DFT results

Within r2SCAN meta-GGA, Sr2CaTaO6 (space group P21/c) is found to have an elastic constant (C44) of 60.5 GPa, an elastic constant (C55) of 52.0 GPa, an elastic constant (C66) of 58.6 GPa, an elastic constant (C15) of 2.1 GPa, an elastic constant (C25) of -10.9 GPa and an elastic constant (C35) of 13.3 GPa.

Sr2RhPdN (space group P4/mmm) was studied in r2SCAN meta-GGA, where its states at the Fermi level equals 0.37 per eV per atom.

Within HSE06 hybrid DFT, Rb4Ac3InO8 (space group R-3m) is found to have a computed band gap with spin-orbit coupling of 2.61 eV.

Within r2SCAN meta-GGA, ordered Mg1.5Zn0.5Ga (space group Ibam) is found to have a nearest neighbours (Zn–Ga) of 2.67 Å and a nearest neighbours (Mg–Ga) of 2.75 Å.